Computed values

formula & space group & system & method & remark & result \\
\hline
ceria (CeO2) & Fm-3m & Ir on Ce's site & DFT-HSE06 & this charge state isn't settled & r$_{min}$(Ir–O), charge state q = -1 1.88 Å; Ir displacement from the ideal lattice site, charge state -1 1.19 Å; r$_{min}$(Ir–O), charge state q = -2 1.96 Å; Ir displacement from the ideal lattice site, charge state -2 1.28 Å; r$_{min}$(Ir–O), charge state q = -3 2.01 Å; Ir displacement from the ideal lattice site, charge state -3 1.40 Å \\
3C-gallium phosphide & - & $\mathrm{N_{P}}$-$\mathrm{V_{P}}$ complex, charge +1, atom: P with 4 Ga at 2.34 to 2.40 Å, 3.8 Å from the defect & DFT-r2SCAN & - & ground-state partial charge on phosphorus from Bader analysis -0.79 e; Δq$_{Bader}$(P) relative to the pristine bulk 0.01 e \\
Si(100)-(2×1) passivated with one Br per dimer atom (two per dimer) & - & etch step (*Si)2(*SiBr)SiBr + Cl(g) → (*Si)2SiBrCl + *SiBr• (Cl• breaking the Si-Si dimer bond), A = 1.18 nm² per surface cell & HSE06-D3(BJ)//r2SCAN+rVV10 with a ωB97M-V cluster correction & not checked against measurements; without the halogen atom's spin-orbit coupling & pre-reaction adsorption energy, negative for a bound state -0.25 eV; reaction energy referenced to the separated reactants -1.06 eV \\
reaction Si3H8* → SiH3SiHSiH3* + H* on Si-terminated CoSi2(111) precovered with 2.7 Me-amd per nm² & - & 1.49 nm² cell, Me-amd: N,N'-dimethylacetamidinate & optB88-vdW//rev-vdW-DF2 & the same calculation in rev-vdW-DF2 missed its lab check on clean surfaces' barriers; the layer rearranges into a lower form than its reference; the layer has a lower arrangement that the search missed; the surface itself rearranges; the layer rearranges into a higher form than its reference, and a lower one may exist & reverse activation barrier from the separately adsorbed products 0.79 eV \\
amorphous InGaZnO$_{4}$ quenched at 3 K/ps & - & O atom (neighbours Ga at 1.81 Å (which has 4 O), Zn at 1.97 Å (4 O), Zn at 2.04 Å (5 O)), defect-free, melt-quenched sample 6, broadened by 1 eV, energy scale aligned to the experimental peak of ZnO & r2SCAN with half a core hole & not checked against measurements; a learned potential made the glass & O K-edge σ$_{abs}$ at peak 1 of 3 1.11 Mb; σ$_{abs}$ at O K-edge peak 2 of 3 0.83 Mb; O K-edge XANES peak cross-section (peak 3 of 3) 0.74 Mb \\
zinc-blende CdTe & F-43m & Cd on Te's site, charge +2 & DFT-r2SCAN & - & net Bader charge of one cadmium atom located 0.0 Å from the centre of the defect 0.11 e; avg. Bader charge (3 Cd sites, 3.3 Å from defect center) 0.52 e; net Bader charge of one cadmium atom located 3.4 Å from the centre of the defect 0.53 e; avg. Bader charge (3 Te sites, 4.6 Å from defect center) -0.58 e; avg. Bader charge (8 Te sites, 4.7 Å from defect center) -0.58 e \\
one N atom replacing one O atom in amorphous Ga-Zn oxide (Ga:Zn atomic ratio 5:1) & - & E$_{F}$ at the conduction band edge, referenced to half the total energies of N$_{2}$ and O$_{2}$ & HSE06 (relaxed in HSE06) & a learned potential made the glass; not checked against measurements, and a related check on crystals missed & σ of the defect formation energy E^f over all sampled sites for q = +1 0.47 eV; σ of the defect formation energy E^f over all sampled sites for q = 0 0.16 eV; σ of the defect formation energy E^f over all sampled sites for q = -1 0.22 eV \\
the aqueous cleavage of the Si-O bond of SiF3-OSi(OH)3 (a cluster model of SiO2) by OH⁻ & - & 6 further explicit waters, etchant at 1 mol/L, associative path & PBE0-D3(BJ)/SMD//B3LYP-D4 & this method missed its lab check & G$_{rel}$ of the 3rd intermediate (adduct, T = 25 °C, zero at isolated reactants) -54.2 kJ mol⁻¹; relative Gibbs energy of intermediate 4 (adduct, 25 °C, separated reactants taken as zero) -27.0 kJ mol⁻¹; Gibbs free energy of the fifth intermediate (adduct) relative to the separated reactants at 25 °C -39.0 kJ mol⁻¹; relative Gibbs energy of the post-reaction complex (25 °C, separated reactants as zero) -74.6 kJ mol⁻¹ \\